Crystal & Space group & System & Theory & Remark & E$_{surf}$ [J/m^2] \\
\hline
V$_5$Sn & Cmmm & (1 0 0) surface, 4.3 Å thick film & DFT-PBEsol & - & 2.19 \\
LaCoC & P2$_1$/c & (0 1 0) surface, 9.3 Å thick film & HSE12s+SOC & doubtful: it includes the strain energy of another functional's geometry & 1.09 \\
ZrNb$_3$Al$_2$C$_2$ & P3m1 & (11-20) surface, 6.3 Å thick film & r2SCAN+rVV10 & - & 2.70 \\
SrScAs & P4/nmm & (1 0 0) surface, 6.4 Å thick film & r2SCAN+D3(BJ)-ATM & - & 0.93 \\
InAl$_3$PAs$_3$ & R3m & (11-20) surface, 10.1 Å thick film & DFT-HSE06 & - & 0.77 \\
orthorhombic WB & - & (1 0 0) surface, 7.9 Å thick film & DFT (LDA) & doubtful: it includes the strain energy of another functional's geometry & 4.36 \\
PdAuIn$_2$ & P4/mmm & (1 1 0) surface, 9.4 Å thick film & DFT (LDA) & doubtful: it includes the strain energy of another functional's geometry & 0.99 \\
Zr$_2$Pd$_4$ZnAl & P-3m1 & (10-10) surface, 11.1 Å thick film & PET-OMat-S (machine-learned potential) & - & 1.85 \\
Ir2BiO6 & P-31m & (11-20) surface, 5.3 Å film & DFT-PBEsol & not the ground state; doubtful & 1.22 \\
ScZrS & P4/nmm & (1 0 0) surface, 9.0 Å thick film & DFT-PBEsol & - & 1.50 \\
Nb$_2$MoGa$_2$ & P4/mbm & (1 0 1) surface, 10.9 Å thick film & BEEF-vdW & doubtful: it includes the strain energy of another functional's geometry & 2.28 \\
K$_2$CuVSe$_4$ & Fddd & (1 0 0) surface, 6.9 Å thick film & DFT-r2SCAN & - & 0.77 \\
LiBeAs & P6$_3$mc & (11-20) surface, 9.6 Å thick film & PBEsol+D3(BJ) & doubtful: it includes the strain energy of another functional's geometry & 1.49 \\
CrPdAs & P-62m & (10-10) surface, 5.6 Å thick film & DFT-PBEsol & - & 1.31 \\
YbAu$_2$Si$_2$ & I4/mmm & (1 0 0) surface, 6.4 Å thick film & DFT-r2SCAN & - & 1.14 \\
ordered InAs$_{0.5}$Sb$_{0.5}$ & Pmc2$_1$ & (1 1 0) surface, 7.7 Å thick film & DFT-HSE06 & doubtful: it includes the strain energy of another functional's geometry & 0.37 \\
MnPt7Si2 & I4/mmm & (100) surface, 5.9 Å film & DFT-PBEsol & not the ground state & 2.07 \\
IrF$_3$ & R-3c & (10-10) surface, 5.7 Å thick film & DFT-HSE06 & doubtful: it includes the strain energy of another functional's geometry & 1.54 \\
Ca4Zn2Al & R-3m & (10-11) surface, 8.7 Å film & DFT (LDA) & doubtful: it includes the strain energy of another functional's geometry & 0.63 \\
Sc$_3$Ir$_2$Sn & P4/mmm & (1 0 1) surface, 9.0 Å thick film & vdW-DF3-opt2 & doubtful: it includes the strain energy of another functional's geometry & 1.80 \\
RbSnCl$_3$ & P2$_1$/m & (1 0 0) surface, 10.9 Å thick film & HISS & doubtful: it includes the strain energy of another functional's geometry & 0.09 \\
Ag$_3$AsS$_4$ & Pmn2$_1$ & (1 0 0) surface, 11.6 Å thick film & DFT (LDA) & doubtful: it includes the strain energy of another functional's geometry & 0.42 \\
AgAlO$_2$ & P6$_3$/mmc & (10-10) surface, 12.5 Å thick film & DFT-r2SCAN & - & 1.04 \\
NiSnBi & R-3m & (11-20) surface, 4.2 Å film & DFT-PBEsol & - & 0.69 \\